Task: estimate the DFT (r2SCAN) result for TaW4Bi (space group P4/nmm).
Answer: computed band-gap energy 0.00 eV

Q: What does hybrid DFT (HSE06) give for Li2ZnSiTe2Se2 (space group Pc, No. 7)?
A: The computed band-gap energy is 2.44 eV.

Task: estimate the r²SCANh result for CeAl2N3 (space group Cmc21).
Answer: computed band-gap energy 1.52 eV

Task: estimate the DD-RSH-CAM with spin-orbit coupling result for MgReCN (space group P63mc).
Answer: computed band-gap energy 0.70 eV